- amorphous SiO2 with an areal OH density of 4.1 groups/nm², reaction O-H* + SiPh(OMe)3 → O-Si(OMe)3* + C6H6 (first ligand exchange), 1.45 nm² cell: r²SCAN+rVV10 (remark: one patch of a glass that a learned potential made) Bader charge of the reacting O atom at the transition state -1.56 e, Bader charge of the reacting H atom at the transition state 0.25 e, Bader charge of the reacting Si atom at the transition state 3.22 e, Bader charge of the reacting C atom at the transition state -0.59 e